[DFT-r2SCAN] Ti2Pd4Zn3 (C2/m): average imaginary part of the interband relative permittivity (800–2500 nm) = 39
[DFT-r2SCAN] Hf5Ga2Sb (I4/mcm): size of the Sb NMR quadrupolar coupling C_Q = 44.6 MHz, Sb NQR frequency ν_NQR (highest line) = 13.4 MHz
[DFT-r2SCAN] SrMn2B6 (Immm): calculated energy gap = 0.00 eV
[DFT-r2SCAN] Ti2Rh3Al (P-3m1): N(E_F) = 0.79 per eV per atom
[DFT-r2SCAN] ordered Sc3PSe0.5S1.5 (C2/m): imaginary part of the interband dielectric function at 3 eV = 5.4, imaginary part of the interband dielectric function at 5 eV = 7.2
[DFT-r2SCAN] NbVMn (Amm2): plasma frequency ω_p = 1.39 eV, Fermi velocity v_F (rms) = 1.19 ×10⁵ m/s, ρ_0 × λ = 33.4 ×10⁻¹⁶ Ω m², minimum unscreened plasma frequency = 1.34 eV, Drude plasma energy (maximum over directions) = 1.46 eV, product of resistivity and electron mean free path along the most favourable axis = 31.8 ×10⁻¹⁶ Ω m²
[r2SCAN+rVV10] SrMg2BiSb (P3m1): V/N = 30.8 Å^3/atom
[r2SCAN+U+rVV10] MnH2Cl4 (C2/m): distance between the nearest hydrogen and chlorine atoms = 1.33 Å, distance between the nearest manganese and chlorine atoms = 2.50 Å
[DFT-r2SCAN] RbBi(SCN)4 (P21212): effective mass of electrons along the crystallographic c axis = 0.75 m_0, electron effective mass along [010] = 2.7 m_0, m_e* along a = 4.4 m_0
[DFT-r2SCAN] Nb2FePdSn2 (I-42d), 119Sn Mössbauer spectrum: Sn isomer shift δ (vs. CaSnO3 or SnO2) = 1.47 mm/s, Sn quadrupole splitting = -0.15 mm/s, V_zz at the Sn nucleus = 1.62 ×10²¹ V/m², asymmetry parameter η of the Sn EFG tensor = 0.95
[DFT-r2SCAN] Gd3Ir (Pnma), 155Gd Mössbauer spectrum: mean isomer shift δ with respect to a source in SmPd3 = 0.05 mm/s
[r2SCAN with spin–orbit coupling] Rb2PdI4 (P4/mmm): spin splitting of the valence band = 0.00 meV, valence-band spin-splitting strength α_v = 0.00 eV Å, conduction-band spin splitting = 0.00 meV, spin-splitting coefficient α for conduction electrons = 0.00 eV Å